Compound; Space group; System; lab value; Method; Theoretical band gap [eV]
Mg4SnZnO6; P2/m; at 6 GPa; -; PBE+D3(BJ); 0.76
NbS2Cl2; C2/m; -2.4% uniaxial strain along [001]; unstrained NbS2Cl2 (C2/m): band gap = 1.89 eV (single crystal, 298 K, indirect, optical absorption); GW (G0W0@PBEsol); 2.34
tetragonal Al2LuYO6; I-42m; -; -; PBE; 3.84
Ba2FeNbO6; Amm2; spins alternating (001) planes; -; HSE06; 2.26